RbAl7O2N6 [I-4m2], carriers: electrons / HSE06 / smallest vertical energy difference, up to 5 eV, between the electron band and the next band near the conduction band edge in HSE06 0.08 eV
zircon-type YAsO4 [I41/amd] / HSE06 / smallest vertical energy difference, up to 5 eV, between the electron band and the next band near the conduction band edge in HSE06 1.95 eV
InAlO3 [Pnma] / HSE06 / smallest vertical energy difference, up to 5 eV, between the electron band and the next band near the conduction band edge in HSE06 0.81 eV
Cd3(BO3)2 [Pnnm], carriers: electrons / HSE06 / smallest vertical energy difference, up to 5 eV, between the electron band and the next band near the conduction band edge in HSE06 1.88 eV
SnSe2 [Fd-3m], carriers: electrons / HSE06 / smallest vertical energy difference, up to 5 eV, between the electron band and the next band near the conduction band edge in HSE06 0.02 eV
Mg3Be8Al6GeSiN16 [P3m1] / HSE06 / smallest vertical energy difference, up to 5 eV, between the electron band and the next band near the conduction band edge in HSE06 0.14 eV
SbO(AsO4) [P212121], carriers: electrons / HSE06 / smallest vertical energy difference, up to 5 eV, between the electron band and the next band near the conduction band edge in HSE06 1.81 eV
MgScGaO4 [P2/m] / HSE06 / smallest vertical energy difference, up to 5 eV, between the electron band and the next band near the conduction band edge in HSE06 1.33 eV
SrSO4 [I41/a] / HSE06 / smallest vertical energy difference, up to 5 eV, between the electron band and the next band near the conduction band edge in HSE06 0.76 eV
Mg3Ga2SnO8 [P2/m], carriers: electrons / HSE06 / smallest vertical energy difference, up to 5 eV, between the electron band and the next band near the conduction band edge in HSE06 2.40 eV
CaGa4O7 [C2/c] / HSE06 / smallest vertical energy difference, up to 5 eV, between the electron band and the next band near the conduction band edge in HSE06 2.84 eV
BaSr2(AsO4)2 [R-3m] / HSE06 / smallest vertical energy difference, up to 5 eV, between the electron band and the next band near the conduction band edge in HSE06 1.27 eV